Crystal, Symmetry, Case, Functional, Remark, Result
monoclinic GeSi3C3Sn, #6, "bismuth on the tin site, 1 in 4", optPBE-vdW, -, electronic density of states near the Fermi level (within about 0.4 eV) 0.082 states/eV per atom
delta-SnAu, -, "arsenic on the gold site, 1 in 16", GAM, doubtful: it includes the strain energy of another functional's geometry, substitution energy E_sub 0.7 eV